compound  space group  case  method  remark  result
HgGe2Sn2Te5  Imm2  -  DFT-HSE06  -  average DOS within approximately ±0.2 eV of the Fermi level 0.222 states/eV per atom
In2SiO  R-3m  -  DFT-r2SCAN  without LO-TO splitting  highest-frequency Γ mode without LO–TO splitting 495 cm-1
RbK3Na2As2  P3m1  -1% uniaxial strain along [11-20]  vdW-DF-cx  -  volume per atom 33 Å^3/atom
rhombohedral ordered PbS₀.₈Se₀.₂  R-3m, no. 166  -  PET-OMAD-S (machine-learned potential)  -  second-order elastic constant C44 44.76 GPa; isotropic Poisson ratio (VRH) 0.297; longitudinal acoustic velocity (polycrystalline average) 3.284 km s⁻¹; polycrystalline transverse sound velocity 1.766 km s⁻¹; Debye temperature from elastic constants 197.5 K